First-principles data

When an Ir3Ag gate electrode on a-Al2O3 is calculated with r2SCAN (remark: a learned potential made the glass), the work function of the parted electrode is 4.33 eV and the unrelaxed work of separation is 1.09 J/m².
When a Nb3Y gate electrode on a-Al2O3 is calculated with r2SCAN (remark: a learned potential made the glass), the work function of the parted electrode is 2.98 eV and the unrelaxed work of separation is 3.06 J/m².
We ran r2SCAN on a Pb3Ca gate electrode on a-Al2O3 (remark: a learned potential made the glass) and found that its work function of the parted electrode is 2.79 eV and its unrelaxed work of separation is 1.32 J/m².
When a Sb3Pb gate electrode on a-Al2O3 is calculated with r2SCAN (remark: a learned potential made the glass), the work function of the parted electrode is 4.02 eV and the unrelaxed work of separation is 0.355 J/m².
We ran r2SCAN on a RuY gate electrode on a-ZrO2 (remark: a learned potential made the glass) and found that its work function of the parted electrode is 3.09 eV and its unrelaxed work of separation is 3.76 J/m².
When a LuZr gate electrode on a-Al2O3 is calculated with r2SCAN (remark: a learned potential made the glass), the work function of the parted electrode is 2.98 eV and the unrelaxed work of separation is 4.20 J/m².
When a CrPb gate electrode on a-Al2O3 is calculated with r2SCAN (remark: a learned potential made the glass), the work function of the parted electrode is 4.00 eV and the unrelaxed work of separation is 0.310 J/m².
When a GaZr gate electrode on a-ZrO2 is calculated with r2SCAN (remark: a learned potential made the glass), the work function of the parted electrode is 3.52 eV and the unrelaxed work of separation is 2.67 J/m².
When a PbTi gate electrode on a-HfO2 is calculated with r2SCAN (remark: a learned potential made the glass), the work function of the parted electrode is 3.72 eV and the unrelaxed work of separation is 1.32 J/m².
We ran r2SCAN on an Au3Pd gate electrode on a-ZrO2 (remark: a learned potential made the glass) and found that its work function of the parted electrode is 5.20 eV and its unrelaxed work of separation is 0.659 J/m².
We ran r2SCAN on a MoTi gate electrode on a-ZrO2 (remark: a learned potential made the glass) and found that its work function of the parted electrode is 3.79 eV and its unrelaxed work of separation is 3.74 J/m².
We ran r2SCAN on an OsZr gate electrode on a-HfSiO4 (remark: a learned potential made the glass) and found that its work function of the parted electrode is 3.13 eV and its unrelaxed work of separation is 2.26 J/m².
We ran r2SCAN on a NbSn gate electrode on a-Al2O3 (remark: a learned potential made the glass) and found that its work function of the parted electrode is 4.46 eV and its unrelaxed work of separation is 0.475 J/m².
When a Be3Si gate electrode on a-HfO2 is calculated with r2SCAN (remark: a learned potential made the glass), the work function of the parted electrode is 4.10 eV and the unrelaxed work of separation is 3.14 J/m².
We ran r2SCAN on Os on amorphous HfO2 (remark: a learned potential made the glass) and found that its work function of the parted electrode is 4.88 eV and its unrelaxed work of separation is 2.29 J/m².
When a Hf3Mg gate electrode on a-HfO2 is calculated with r2SCAN (remark: a learned potential made the glass), the work function of the parted electrode is 3.44 eV and the unrelaxed work of separation is 2.72 J/m².